{"formula": "α-AlF3(01-12) at its sixfold site", "case": "ligand transfer F* + AlCl(CH3)2 → CH3* + AlFCl(CH3), which hands CH3 to a top Al atom (originally bonded to 6 F; already with 2 CH3 in place of as many F), 1.92 nm² cell", "xc": "rev-vdW-DF2//r2SCAN+rVV10", "remark": "not checked against measurements; other bonds change too", "ΔE_r from isolated reactants to desorbed products [eV]": 0.58, "ΔE from separated reactants to adsorbed products, prior to desorption [eV]": -1.42, "energy change on desorption of the gaseous product [eV]": 2.00}
{"formula": "SiOₓ glass (x = 1.5, simulated as Si44O66)", "case": "reaction Si-O + H2 → Si-H + H-O of one molecule with one Si-O bond, at one 1.66 Å bond picked for a low transition state, with the attacked Si bonded to 3 O and 1 Si, and the leaving O to 2 Si at an angle of 121° to the bond", "xc": "r2SCAN on r2SCAN+rVV10 geometries", "remark": "the same calculation in r2SCAN+rVV10 missed its lab check on reaction energies; the glass is a bond-switching model", "energy of the product minus that of the free molecule plus the empty glass [eV]": 1.30}